Calculated properties

PET-MAD-S 1.6+D3(BJ) (machine-learned potential) gives a neutral F interstitial in Mo2S3Se (P3m1) (24-atom cell, from the pure elements) a formation energy E_f of -1.17 eV.
GGA-PBEsol gives a neutral N-on-P antisite (site 1 of 2) in Al6P5N (P31m) (36-atom cell, from the pure elements) (remark: doubtful: it includes the strain energy of another functional's geometry) a formation energy E_f of -0.52 eV.
rev-vdW-DF2 gives a neutral Ta-on-Hf antisite in HfTaNbC3 (P3m1) (24-atom cell, from the pure elements) (remark: doubtful: it includes the strain energy of another functional's geometry) a formation energy E_f of 0.89 eV.
r²SCAN predicts that a neutral gallium-on-antimony antisite (Ga(Sb)) in ordered In0.5Ga0.5As0.5Sb0.5 (P3m1) (36 atoms per supercell, pure elements as reference) (remark: doubtful: it includes the strain energy of another functional's geometry) has a formation energy E_f of 1.32 eV.
PET-MAD-S 1.6 (machine-learned potential) gives a neutral silicon-on-carbon antisite (Si(C)) in Si2CGe (P-4m2) (32 atoms per supercell, pure elements as reference) a formation energy E_f of -0.30 eV.
GGA-PBEsol gives a neutral indium-on-aluminum antisite (In(Al)) in ordered In0.5Al0.5Sb (P-4m2) (32 atoms per supercell, pure elements as reference) a formation energy E_f of 0.07 eV.
LDA predicts that the neutral phosphorus self-interstitial (P(i)) in ordered In0.5Al0.5As0.5P0.5 (P3m1) (36 atoms per supercell, pure elements as reference) (remark: doubtful: it includes the strain energy of another functional's geometry) has a formation energy E_f of 2.50 eV.
GGA-PBEsol predicts that a neutral copper-on-aluminum antisite (Cu(Al)) in Ti2CuAl (P4/mmm) (32 atoms per supercell, pure elements as reference) has a formation energy E_f of 0.79 eV.
GGA-PBE predicts that a neutral vacancy on the oxygen sublattice (v(O)) (4-fold site) in β-manganese pyrovanadate (C2/m) (33 atoms per supercell, pure elements as reference) has a formation energy E_f of 4.22 eV.
PET-OMat-S (machine-learned potential) predicts that neutral interstitial nitrogen (N(i)) in MnP-type platinum silicide (supercell of 32 atoms, under silicon-rich conditions) has a formation energy E_f of 2.30 eV.
GGA-PBEsol predicts that a neutral Al vacancy in La2FeAlO6 (R-3) (40-atom cell, from the pure elements) has a formation energy E_f of 6.27 eV.
GGA-PBE gives a neutral vacancy on the carbon sublattice (V(C)) in NbC (niobium monocarbide) (I4/mmm) (+1.6% biaxial (001) strain, 32-atom supercell, Nb-rich conditions) a formation energy E_f of -1.06 eV.
PBE+D3(BJ) predicts that neutral interstitial lithium (Li(i)) in ZrTe2 (zirconium ditelluride) (P-3m1) (supercell of 27 atoms, under zirconium-rich conditions) has a formation energy E_f of -1.40 eV.
GGA-PBEsol gives a neutral vacancy on the ruthenium sublattice (V(Ru)) (site 2 of 2) in Ru3IrO8 (C2/m) (24 atoms per supercell, pure elements as reference) a formation energy E_f of 4.00 eV.
LDA predicts that a neutral Cu interstitial in KBiS2 (R-3m) (28-atom cell, from the pure elements) (remark: doubtful: it includes the strain energy of another functional's geometry) has a formation energy E_f of 1.33 eV.
WC predicts that the neutral hafnium self-interstitial (Hf(i)) in t-hafnia (+3% biaxial (001) strain, 24-atom supercell, O-rich conditions) (remark: doubtful: it includes the strain energy of another functional's geometry) has a formation energy E_f of 14.46 eV.
MS2 predicts that a neutral As-on-In antisite (site 6 of 6) in In2PAs (Pm) (24-atom cell, from the pure elements) (remark: doubtful: it includes the strain energy of another functional's geometry) has a formation energy E_f of 1.74 eV.
SevenNet-l3i5 (machine-learned potential) predicts that a neutral Al interstitial in Hf2Al3 (Fdd2) (30-atom cell, Hf-rich) has a formation energy E_f of 3.19 eV.
GGA-PBEsol predicts that a neutral vacancy on the nickel sublattice (V(Ni)) in L10 NiPt (supercell of 32 atoms, under platinum-rich conditions) has a formation energy E_f of 1.16 eV.
LDA gives a neutral vacancy on the molybdenum sublattice (V(Mo)) in A15 Mo3Ga (supercell of 32 atoms, under molybdenum-rich conditions) (remark: doubtful: it includes the strain energy of another functional's geometry) a formation energy E_f of 3.50 eV.
GGA-PBE gives a neutral tantalum-on-tungsten antisite (Ta(W)) in YTaW4 (F-43m) (24 atoms per supercell, pure elements as reference) (remark: doubtful: it includes the strain energy of another functional's geometry) a formation energy E_f of 0.18 eV.
GGA-PBEsol predicts that a neutral vacancy on the carbon sublattice (V(C)) (next to 4 W) in WSiC2 (P3m1) (32 atoms per supercell, pure elements as reference) has a formation energy E_f of 0.04 eV.
GGA-PBEsol gives a neutral H interstitial in Ge3Sn3N8 (C2) (28-atom cell, from the pure elements) a formation energy E_f of 0.23 eV.
GGA-PBE gives a neutral Ta vacancy in TaMoS2Se2 (P-6m2) (under -3% of biaxial strain in the (0001) plane (on the ordered crystal's own axes), 24-atom cell, from the pure elements) (remark: doubtful: it includes the strain energy of another functional's geometry) a formation energy E_f of 2.57 eV.
PET-OMat-S (machine-learned potential) predicts that a neutral tin-on-arsenic antisite (Sn(As)) in NaCl-type tin arsenide (supercell of 32 atoms, under arsenic-rich conditions) has a formation energy E_f of 0.53 eV.
GGA-PBEsol gives a neutral Ge vacancy (site 3 of 7) in Ge7C (P3m1) (32-atom cell, C-rich) (remark: doubtful) a formation energy E_f of 1.81 eV.
GGA-PBE predicts that neutral interstitial fluorine (F(i)) in Ga3As2Sb (P3m1) (36 atoms per supercell, pure elements as reference) has a formation energy E_f of -2.13 eV.
GGA-PBEsol gives a neutral tellurium-on-antimony antisite (Te(Sb)) in a sheet of BiSbTe3 (20 atoms per supercell, pure elements as reference) (remark: doubtful: it includes the strain energy of another functional's geometry) a formation energy E_f of 0.94 eV.
GGA-PBEsol gives a neutral aluminum-on-nickel antisite (Al(Ni)) in NiCuAl (P3m1) (27 atoms per supercell, pure elements as reference) a formation energy E_f of -0.45 eV.
GGA-PBEsol predicts that a neutral copper-on-lithium antisite (Cu(Li)) in LiAuCuIn (F-43m) (32 atoms per supercell, pure elements as reference) (remark: doubtful) has a formation energy E_f of 0.91 eV.
r²SCAN+D3(BJ) gives a neutral vacancy on the tellurium sublattice (V(Te)) (site 6 of 9) in BiSb5Te9 (P1) (30 atoms per supercell, pure elements as reference) a formation energy E_f of 1.73 eV.
GGA-PBE gives a neutral Cu interstitial in GaAl2PAs2 (P3m1) (24-atom cell, from the pure elements) a formation energy E_f of 1.92 eV.